Task: estimate the MS0 result for Fe1 P1 Se1 (Immm) (cell parameters taken from TiPSe).
Answer: density of states within about 0.2 eV of the Fermi level 0.741 states/eV per atom, spin polarisation near the Fermi level -15.71 % and largest spin moment on one atom 2.524 μB

Q: What does rev-vdW-DF2 give for Br5 N2 P1 (P1)?
A: The volume is 31.3 Å³/atom.